Computed values

We ran PBEsol on the Pt_Mg[0] defect in Pt2MgSi2 [C2/m, monoclinic] (simulation box of 30 atoms) and found that its DOS near EF (about ±0.4 eV) is 0.303 states/eV per atom.

We ran vdW-DF3-opt2 on the La_Zr defect in zirconium monosulfide [P4/nmm, tetragonal] (on 1 of 16 sublattice sites) and found that its DOS near EF (about ±0.4 eV) is 0.600 states/eV per atom.

When the V_C[0] defect (site 1 of 2) in AlZr4C3 [P63/mmc, hexagonal] (simulation box of 48 atoms) is calculated with r²SCAN+SOC, the DOS near EF (about ±0.4 eV) is 0.286 states/eV per atom.

When the V_Pd[0] defect in Sn3Ag5Au3Pd [P3m1, trigonal] (simulation box of 48 atoms) is calculated with GAM, the DOS near EF (about ±0.4 eV) is 0.337 states/eV per atom.

We ran HSE06 on Pb substituting for Ga in CaZn2GaSi [I-4m2] (1 in 5) and found that its DOS near EF (about ±0.4 eV) is 0.206 states/eV per atom.

We ran optB88-vdW on the H_i[0] defect in Mo3Zr3N4 [R32, rhombohedral] (simulation box of 40 atoms) and found that its DOS near EF (about ±0.4 eV) is 0.522 states/eV per atom.

We ran vdW-DF-C09 on Pd2SrAs2P2 [Immm, orthorhombic] and found that its DOS near EF (about ±0.4 eV) is 0.290 states/eV per atom, its isotropic shear modulus μ (Hill approximation) is 15.86 GPa, its VRH Young's modulus is 44.80 GPa, its Poisson's ratio (Voigt–Reuss–Hill average) is 0.412, its polycrystalline P-wave velocity is 4.326 km s⁻¹ and its aggregate shear-wave velocity VS is 1.672 km s⁻¹.

When L21 AlTiZr2 is calculated with PBEsol, the DOS near EF (about ±0.4 eV) is 1.253 states/eV per atom, the spin polarization near EF is 5.49 % and the maximum spin magnetic moment on a single atom is 0.972 μB.

When CoFe3Mn [I4mm, tetragonal] is calculated with PBEsol, the DOS near EF (about ±0.4 eV) is 1.018 states/eV per atom, the spin polarization near EF is 13.21 % and the maximum spin magnetic moment on a single atom is 2.610 μB.

When the Pb_Ta defect in SnTa2 [I4/mmm, tetragonal] (on 1 of 18 sublattice sites) is calculated with EV93, the DOS near EF (about ±0.4 eV) is 0.525 states/eV per atom.

We ran rVV10 on the Sb_Sn defect (site 3 of 3) in Sn5Te7 [P-3m1, trigonal] (dopant: Sb, 5%) and found that its DOS near EF (about ±0.4 eV) is 0.601 states/eV per atom.

When the Rh_Ru defect in modified-fluorite ruthenium dioxide (on 1 of 8 sublattice sites) is calculated with optB88-vdW, the DOS near EF (about ±0.4 eV) is 0.514 states/eV per atom.

We ran r2SCAN on Bi substituting for Ta in TaNb3Mo [P-1] (1 in 6) and found that its DOS near EF (about ±0.4 eV) is 0.962 states/eV per atom.

We ran r2SCAN on AlIr2NbCa [F222, orthorhombic] and found that its DOS near EF (about ±0.4 eV) is 0.686 states/eV per atom.

When a neutral V vacancy in Ti3VN4 [Cmmm] (32-atom cell) is calculated with mBEEF, the DOS near EF (about ±0.4 eV) is 0.434 states/eV per atom.

We ran BEEF-vdW on the In_Si defect (site 2 of 2) in YSi3 [I4/mmm, tetragonal] (on 1 of 24 sublattice sites) and found that its DOS near EF (about ±0.4 eV) is 0.376 states/eV per atom.

When the Pt_Ir defect in ZnIr2Sr [R-3m, rhombohedral] (on 1 of 16 sublattice sites) is calculated with r2SCAN, the DOS near EF (about ±0.4 eV) is 0.599 states/eV per atom.

We ran r²SCAN+SOC on S substituting for C in TiTaAlC [P-6m2] (1 in 8) and found that its DOS near EF (about ±0.4 eV) is 0.367 states/eV per atom.

When the V_Zr[0] defect in ZrHfN2 [Pmmn, orthorhombic] (simulation box of 32 atoms) is calculated with PBEsol, the DOS near EF (about ±0.4 eV) is 0.270 states/eV per atom.

We ran vdW-DF2 on AgNb2F12 [P-1, triclinic] and found that its DOS near EF (about ±0.4 eV) is 0.203 states/eV per atom.

When the I_S defect in Zr3SSe4Te [P3m1, trigonal] (on 1 of 4 sublattice sites) is calculated with rVV10, the DOS near EF (about ±0.4 eV) is 0.278 states/eV per atom.

We ran r2SCAN on the Zn_Mn defect in Co2MnGe [Fm-3m, cubic] (on 1 of 8 sublattice sites) and found that its DOS near EF (about ±0.4 eV) is 0.466 states/eV per atom, its spin polarization near EF is 28.62 %, its total spin magnetic moment of the cell is 35.86 μB and its maximum spin magnetic moment on a single atom is 3.266 μB.

When the Ag_Mo defect in MoTaN [P4/nmm, tetragonal] (dopant: Ag, 12.5%) is calculated with HSE06, the DOS near EF (about ±0.4 eV) is 0.290 states/eV per atom.

We ran HSE06 on the He_i[0] defect in lanthanum titanium trioxide [R-3c, rhombohedral] (simulation box of 30 atoms) and found that its DOS near EF (about ±0.4 eV) is 0.326 states/eV per atom.

When the Sn_Pd[0] defect in Sn4CuPd [Fmmm, orthorhombic] (simulation box of 24 atoms) is calculated with r2SCAN (remark: doubtful), the DOS near EF (about ±0.4 eV) is 0.394 states/eV per atom.

When a neutral Te vacancy (next to 1 Ga and 5 In) in In5Ga3Te8 [I4/mmm] (32-atom cell) is calculated with LDA, the DOS near EF (about ±0.4 eV) is 0.427 states/eV per atom.

When Ti4Co7Ge6 [Im-3m] is calculated with rev-vdW-DF2, the DOS near EF (about ±0.4 eV) is 0.772 states/eV per atom.

When NbWTe4 [P-3m1] is calculated with HSE03, the DOS near EF (about ±0.4 eV) is 0.399 states/eV per atom.

When Mg substituting for Ca in Ca2LaIn9 [P4/mmm] (1 in 4) is calculated with HSE12, the DOS near EF (about ±0.4 eV) is 0.391 states/eV per atom.

We ran HSE06 on Si4CSnGe2 [Cm, monoclinic] and found that its DOS near EF (about ±0.4 eV) is 0.082 states/eV per atom.

We ran HISS on Al2InTlRh8Sc4 [I4/mmm, tetragonal] and found that its DOS near EF (about ±0.4 eV) is 0.158 states/eV per atom.

When WTiN2 [P3m1, trigonal] is calculated with r²SCAN+SOC, the DOS near EF (about ±0.4 eV) is 0.564 states/eV per atom.